| formula | symmetry | theory | distance to the next valence band [eV] |
|---|---|---|---|
| Rb2UO2Cl4 | C2/m | r²SCAN+rVV10 | 0.16 |
| triclinic Ca5Ge3O11 | P-1, no. 2 | r²SCAN | 0.00 |
| cubic Sc3Au3Sb4 | I-43d, no. 220 | r²SCAN | 0.00 |
| Rb2Ga2O(OH)6 | Aea2 | r²SCAN | 0.00 |
| Cs3RbTe2 | P-4m2 | r²SCAN+rVV10 | 0.00 |
| BaGaPaO5 | C2/c | r²SCAN | 0.22 |
| tetragonal Ag2S | P4/nmm, no. 129 | r²SCAN | 0.00 |
| trigonal RbKNa2O2 | P-3m1, no. 164 | r²SCAN | 0.00 |